DFT results

| formula | symmetry | theory | result | measured |
|---|---|---|---|---|
| SrOsAl4 | Pmma | r2SCAN | density 5.28 g/cm³; energy above competing phases 81 meV/atom; cohesive energy 4.43 eV/atom; states at Fermi level 0.47 per eV per atom | - |
| α-GaO(OH) | Pnma | r²SCAN+rVV10 | density 5.26 g/cm³; energy above competing phases -19 meV/atom; cohesive energy 4.55 eV/atom | density 5.2 g/cm³ (orthorhombic) |
| PdPtSe₂ | Pmna, orthorhombic | r2SCAN | density 8.77 g/cm³; cohesive energy 4.08 eV/atom; states at Fermi level 0.095 per eV per atom | - |
| PdAu₁₉Tl₉PbAs₄P₁₆ | Pm, monoclinic | r2SCAN | density 10.15 g/cm³; energy above competing phases 23 meV/atom; cohesive energy 3.30 eV/atom; states at Fermi level 0.30 per eV per atom | - |
| Sr₂TiSnN₄ | I4̄, tetragonal | r2SCAN | density 5.03 g/cm³; energy above competing phases 81 meV/atom; cohesive energy 4.80 eV/atom | - |
| K2ZrO3 | Pnma | r2SCAN | density 3.38 g/cm³; energy above competing phases -27 meV/atom; cohesive energy 5.34 eV/atom | density 3.3 g/cm³ (single crystal, X-ray density, X-ray diffraction) |
| K₂₄Mg₃HgI₃₂ | Pm3̄m, cubic | r²SCAN+rVV10 | density 3.29 g/cm³; energy above competing phases 25 meV/atom; cohesive energy 2.78 eV/atom | - |
| Ag₃HgRu₄O₁₂ | C2/m, monoclinic | r2SCAN | density 7.11 g/cm³; cohesive energy 4.22 eV/atom; states at Fermi level 0.417 per eV per atom | - |
| Ag₂S | Cmcm, orthorhombic | r²SCAN+rVV10 | density 7.09 g/cm³; energy above competing phases -46 meV/atom; cohesive energy 3.25 eV/atom | Ag2S (P21/c): cohesive energy 3.03 eV per atom (heats of formation); Ag2S (acanthite, III, monoclinic, P21/c): density 7.248 g/cm³ (298 K, X-ray density) |
| Ga2AlS4 | P-3m1 | r²SCAN+rVV10 | density 3.42 g/cm³; energy above competing phases 20 meV/atom; cohesive energy 4.10 eV/atom | - |
| GaZr2CS2 | P-3m1 | r2SCAN | density 5.24 g/cm³; energy above competing phases 135 meV/atom; cohesive energy 5.78 eV/atom; states at Fermi level 0.21 per eV per atom | - |
| ThMgSbN | P63mc | r2SCAN | density 7.18 g/cm³; energy above competing phases 173 meV/atom; cohesive energy 4.90 eV/atom | - |
| ZnIn₂S₄ | I4̄, tetragonal | r²SCAN+rVV10 | density 4.24 g/cm³; energy above competing phases 30 meV/atom; cohesive energy 3.56 eV/atom | ZnIn2S4 ((III)a layered polytype, R3m): density 4.42 g/cm³ |
| Fe₄AlSb₂ | I4/mcm, tetragonal | r2SCAN | density 7.46 g/cm³; energy above competing phases 272 meV/atom; cohesive energy 3.75 eV/atom; states at Fermi level 0.69 per eV per atom | - |
| NbInSi | P4/nmm, tetragonal | r2SCAN | density 6.96 g/cm³; cohesive energy 4.64 eV/atom; states at Fermi level 0.60 per eV per atom | - |
| ScHfZr₃C₄Sb | P6₃mc, hexagonal | r2SCAN | density 7.45 g/cm³; energy above competing phases 64 meV/atom; cohesive energy 7.03 eV/atom; states at Fermi level 0.30 per eV per atom | - |
| Ti₂V₂Mo₆ZnGe₃C₈ | Aem2, orthorhombic | r2SCAN | density 7.45 g/cm³; states at Fermi level 0.31 per eV per atom | - |
| Li₃In₅O₉ | Cm, monoclinic | r2SCAN | density 6.16 g/cm³; energy above competing phases 63 meV/atom; cohesive energy 4.35 eV/atom | - |
| MnTi₇O₁₆ | P1̄, triclinic | r2SCAN | density 4.44 g/cm³; energy above competing phases 18 meV/atom; cohesive energy 6.54 eV/atom | - |
| Si₄O₇ | C2/c, monoclinic | r2SCAN | density 3.08 g/cm³; energy above competing phases 134 meV/atom; cohesive energy 6.25 eV/atom | - |
| Be₁₉SiS₁₉ | P3, trigonal | r2SCAN | density 2.34 g/cm³; energy above competing phases 93 meV/atom; cohesive energy 4.50 eV/atom | - |
| BaSrLuH₇ | C2/c, monoclinic | r2SCAN | density 4.71 g/cm³; energy above competing phases 87 meV/atom; cohesive energy 3.02 eV/atom | - |
| NiGe₂O₆ | Pnnm, orthorhombic | r2SCAN | density 6.09 g/cm³; cohesive energy 4.73 eV/atom | - |
| Sr₂MgCl₆ | P3̄, trigonal | r²SCAN+rVV10 | density 3.25 g/cm³; energy above competing phases 40 meV/atom; cohesive energy 4.17 eV/atom | - |
| HfPd5Pb2 | I4/mmm | r2SCAN | density 11.56 g/cm³; cohesive energy 4.58 eV/atom; states at Fermi level 0.306 per eV per atom | - |
| Ba₃YIn₂O₄ | P4/nmm, tetragonal | r2SCAN | density 5.82 g/cm³; energy above competing phases 64 meV/atom; cohesive energy 5.06 eV/atom; states at Fermi level 0.06 per eV per atom | - |
| Li₂MgZn₅In₁₀Te₄Se₁₈ | C2, monoclinic | r²SCAN+rVV10 | density 5.13 g/cm³; energy above competing phases 55 meV/atom; cohesive energy 3.19 eV/atom | - |
| Cd₂SbBr₂ | P2₁, monoclinic | r2SCAN | density 5.23 g/cm³; energy above competing phases 1 meV/atom; cohesive energy 2.15 eV/atom | - |
| Ag₃SbSe₂S₂ | C2, monoclinic | r²SCAN+rVV10 | density 5.70 g/cm³; energy above competing phases 42 meV/atom; cohesive energy 3.12 eV/atom | - |
| HgInPSe | R3m | r²SCAN+rVV10 | density 6.54 g/cm³; energy above competing phases 29 meV/atom; cohesive energy 2.72 eV/atom | - |
| CaP₂O₆N₂H₆ | P2₁/c, monoclinic | r²SCAN+rVV10 | density 2.39 g/cm³; energy above competing phases 9 meV/atom; cohesive energy 4.62 eV/atom | - |
| HfZr₂TiC₂N₂ | Cmmm, orthorhombic | PBEsol | density 8.32 g/cm³; energy above competing phases 37 meV/atom; states at Fermi level 0.26 per eV per atom | - |